r2SCAN predicts that cobalt at the platinum position in PtNiAl3 in P3m1, trigonal (1 in 6) has a near-Fermi-level density of states (DOS, window half-width ≈ 0.4 eV) of 0.247 states/eV per atom.